Computed values

| crystal | symmetry | case | method | remark | result | expt. |
|---|---|---|---|---|---|---|
| willemite-II silicon nitride | - | neutral O interstitial, N-rich environment, 56 atoms per supercell | SevenNet-l3i5 (machine-learned potential) | - | defect formation enthalpy ΔH<sub>f</sub> 2.3 eV | - |
| rhombohedral AlCInTe | R3m | (11-20) surface, film thickness 7.1 Å | DFT (PBEsol) | - | conduction band minimum below the vacuum level 4.2 eV | - |
| hexagonal BN (boron nitride) | P-6m2 | two-dimensional crystal, thickness 1 layer | non-SCC DFTB+LJ (tight binding) | - | hole effective mass (harmonic mean over directions) 0.650 m0 | - |
| In3PAsSb | Imm2 | (100) surface, 4.3 Å film | hybrid DFT (HSE06) | - | conduction band minimum below the vacuum level 3.3 eV | - |
| α-quartz silica | P3<sub>2</sub>21 | (0001) surface, film thickness 7.3 Å | HSE06@PBE | - | conduction band minimum below the vacuum level 4.3 eV | SiO2 (phase not stated): electron affinity 0.9 eV |
| hexagonal Co<sub>6</sub>Ge<sub>6</sub>Ti | P6/mmm | (10-11) surface, film thickness 11.4 Å | DFT (r2SCAN) | doubtful: it includes the strain energy of another functional's geometry | surface energy per unit area 1.7 J/m2 | - |
| tetragonal ordered In<sub>0.8</sub>Ga<sub>0.2</sub>P<sub>0.2</sub>As<sub>0.8</sub> | I-4m2 | - | AM05 | without LO-TO splitting | highest-frequency Γ mode without LO–TO splitting 309 cm⁻¹ | - |
| zinc-blende GaN | F-43m | (110) surface, 6.4 Å film | HSE06@PBE | - | conduction band minimum below the vacuum level 4.0 eV | GaN (P63mc): electron affinity 4.1 eV |
| rhombohedral B<sub>2</sub>TaZr | R-3m | - | PET-MAD-S 1.6 (machine-learned potential) | - | lowest optical phonon frequency at Γ (imaginary shown as negative) 167.6 cm⁻¹ | - |
| rhombohedral ordered Na<sub>0.5</sub>Li<sub>0.5</sub>Ta<sub>0.5</sub>Nb<sub>0.5</sub>O<sub>3</sub> | R3 | - | HSE06@PBE | - | calculated E<sub>gap</sub> 6.2 eV | - |
| orthorhombic ordered Sn<sub>0.5</sub>Ge<sub>0.5</sub>O<sub>2</sub> | Cmmm | (010) surface, film thickness 6.6 Å | DFT (PBE) | - | conduction band minimum below the vacuum level 6.6 eV | - |
| orthorhombic ordered Hf<sub>0.5</sub>Ti<sub>0.5</sub>O<sub>2</sub> | Pmn2<sub>1</sub> | (100) surface, film thickness 5.8 Å | DFT (PBE) | - | conduction band minimum below the vacuum level 3.5 eV | - |